First-principles data

When In2O3 (cubic, Ia-3) with 6.25% Nb occupancy of the In sublattice (1.9×10²¹ cm⁻³) (dopants: neutral and periodic, site neighbors: 6 O, lattice: undoped r2SCAN, site symmetry: 2, SOC: off) is calculated with TASK on r2SCAN geometries (remark: the same calculation in HSE06 missed its lab check; another form is close in energy, and other methods may prefer it), the theoretical change in Eg on adding as many electrons to the undoped host in jellium is -0.098 eV, the blue shift of the absorption edge of the undoped host at the same electron concentration in jellium is 1.543 eV, the m*e,opt of the undoped host at matched carrier density with jellium compensation is 0.458 m_e and the unscreened plasma frequency of the undoped host with the same number of electrons in a jellium background is 2.40 eV.